Q: What does r2SCAN+rVV10 on rescaled r2SCAN geometries give for the Br–vacancy complex in iridium (Ir) in Fm-3m (Br neighboring 12 Ir, incl. vacancy formation, μ_Br from HBr with H2 as product) (remark: not checked against measurements)?
A: The solution energy (without zero-point energy) is 5.22 eV and the solution energy (with zero-point energy from r2SCAN) is 5.21 eV.